Compound; Case; Method; Remark; O K-edge onset energy (σ = 0.25 Mb) [eV]; Spectral centroid Ec of the oxygen K-edge absorption in the range 528 to 548 eV [eV]; O K-edge NEXAFS peak position (1st of 2) [eV]; Energy of the 2nd of 2 maxima in the oxygen K-edge X-ray absorption spectrum [eV]
amorphous mixed oxide of indium, gallium and zinc in the atomic proportions 3:1:1; O atom (neighbours Ga at 1.83 Å (which has 4 O), Ga at 1.89 Å (5 O), Zn at 1.97 Å (5 O)), quenched structure 4, no defects, broadening of 1 eV, energy axis shifted so the ZnO peak matches experiment; LAK with a full core hole on r2SCAN geometries; "such values missed their lab check; a learned potential made the glass"; 532.82; 538.64; 536.0; 537.6